HSE06 gives LiLuOF2 (Cmcm) a net spin moment of 0.00 Bohr magnetons per atom.